{"compound": "Cd8S4SeTe3", "space_group": "Pm, no. 6", "system": "substitutional As impurity at the S site (As_{S}) (site 2 of 4), 1 of 8 replaced", "method": "r²SCAN", "substitution energy [eV]": 1.99}
{"compound": "Au5Sc(010) surface", "space_group": "C2/m, no. 12", "system": "4.1 Å slab", "method": "r²SCAN", "N(E) within ~0.2 eV of EF [states/eV per atom]": 0.494}
{"compound": "B2 CoAl", "space_group": "Pm-3m", "system": "Cr substituting for Co, 1 in 16", "method": "r²SCAN", "remark": "doubtful", "cell parameter a [Å]": 2.845, "average nearest-neighbor distance at the 8-coordinate dopant site [Å]": 2.537, "change in cell volume per atom [%]": 2.288}
{"compound": "Ca2WO5", "space_group": "C2", "method": "BLYP", "remark": "doubtful: it includes the strain energy of another functional's geometry", "formation energy from the elements [eV/atom]": -2.92}
{"compound": "PtSSe3Te", "space_group": "P1, no. 1", "method": "optB88-vdW", "remark": "doubtful: it includes the strain energy of another functional's geometry", "ΔH_mix relative to PtTeSe4 (C2/m) and PtTeS4 (C2/m) [meV per atom]": 1.567}
{"compound": "Zr2ZnN", "space_group": "Cmcm", "system": "(100) surface, 4.9 Å film", "method": "r²SCAN", "work function [eV]": 3.32}
{"compound": "MAX-phase CGaV2", "method": "LDA", "N(E) within ~0.4 eV of EF [states/eV per atom]": 0.543}
{"compound": "LiPF6", "space_group": "Fm-3m", "system": "(110) surface, 12.9 Å film", "method": "HSE", "average nearest-neighbor distance ⟨dNN⟩ [Å]": 1.650, "film thickness measured between the outermost atomic centers [Å]": 12.66, "closest atom–atom distance [Å]": 1.569}
{"compound": "KCaSbI6", "space_group": "P312", "method": "HSE", "cell parameter a [Å]": 7.935, "cell length c [Å]": 7.781, "crystal density [g/cm^3]": 3.767, "average nearest-neighbor distance ⟨dNN⟩ [Å]": 3.102, "closest atom–atom distance [Å]": 3.026}
{"compound": "Mo4SSe4Te3", "space_group": "Cm, no. 8", "system": "neutral Mo antisite on the Te site (Mo_{Te}) (site 1 of 3), relative to the pure elements, supercell of 24 atoms", "method": "MACE-MPA-0 (machine-learned potential)", "remark": "doubtful: it includes the strain energy of another functional's geometry", "defect formation enthalpy ΔHf [eV]": 2.93}
{"compound": "TaW", "space_group": "P4/nmm", "system": "Pb substituting for Ta, 1 in 16", "method": "HSE", "substitution energy [eV]": 2.20}
{"compound": "Bi2FeO6Sn", "space_group": "P2_1/c, no. 14", "method": "r²SCAN", "highest spin moment of any atom [μB]": 3.527}
{"compound": "strontium nickelate(001) surface", "space_group": "Pnma, no. 62", "system": "5.3 Å slab", "method": "r²SCAN", "electron affinity (EA) [eV]": 5.18}
{"compound": "VMoPt4Si6", "space_group": "Pm", "system": "neutral V-on-Pt antisite (site 3 of 4), 24-atom cell, from the pure elements", "method": "r²SCAN", "defect formation enthalpy ΔHf [eV]": 2.02}
{"compound": "Cl3FRb2V(100) surface", "space_group": "Immm, no. 71", "system": "8.4 Å slab", "method": "r²SCAN", "remark": "not the ground state", "electron affinity (EA) [eV]": 1.49}
{"compound": "PbSSeSn(10-10) surface", "space_group": "R-3m, no. 166", "system": "4.8 Å slab", "method": "r²SCAN", "average nearest-neighbor distance ⟨dNN⟩ [Å]": 2.677, "film thickness measured between the outermost atomic centers [Å]": 3.978, "closest atom–atom distance [Å]": 2.555}
{"compound": "GaLa3Se4Y2", "space_group": "Cm, no. 8", "method": "GGA-PBEsol", "average volume per atom [Å3/atom]": 26.1}
{"compound": "Zn2SeTe", "space_group": "P3m1", "system": "neutral Zn vacancy (site 6 of 8), 48-atom cell", "method": "r²SCAN+D3(BJ)-ATM", "remark": "doubtful", "total magnetic moment per cell [μB]": 0.222, "highest spin moment of any atom [μB]": 0.042}
{"compound": "Al7As3P2Sb2", "space_group": "R3m, no. 160", "method": "r²SCAN", "cell parameter a [Å]": 4.071, "cell length c [Å]": 70.03}
{"compound": "GaRu2W", "space_group": "P4/mmm, no. 123", "method": "GGA-PBEsol", "average volume per atom [Å3/atom]": 13.9}
{"compound": "AgAl3Ge2Y3", "space_group": "P31m, no. 157", "system": "neutral missing Ge atom (V_{Ge}), relative to the pure elements, supercell of 27 atoms", "method": "LDA", "remark": "doubtful: it includes the strain energy of another functional's geometry", "defect formation enthalpy ΔHf [eV]": 2.47}
{"compound": "AgW6", "space_group": "C2/m, no. 12", "method": "GGA-PBEsol", "N(E) within ~0.2 eV of EF [states/eV per atom]": 0.547, "G_Hill [GPa]": 110.1, "Young's modulus (Voigt–Reuss–Hill average) [GPa]": 293.2, "Poisson's ratio (Voigt–Reuss–Hill average)": 0.331, "vL (polycrystal) [km s⁻¹]": 4.903, "shear sound speed (polycrystalline) [km s⁻¹]": 2.463}
{"compound": "Rh2Ta(001) surface", "space_group": "Pnma, no. 62", "system": "8.2 Å slab", "method": "PET-OMAD-S (machine-learned potential)", "surface energy σ [J m⁻²]": 2.44}
{"compound": "strontium selenite", "space_group": "Pnma, no. 62", "system": "substitutional Sb impurity at the Se site (Sb_{Se}), Sb doping level: 12.5%", "method": "r²SCAN", "total magnetic moment per cell [μB]": 1, "highest spin moment of any atom [μB]": 0.222}